Formula	Symmetry	Method	Atomic volume [Å3/atom]
Al6P3As2Sb	C2	DFT (PBEsol)	22.6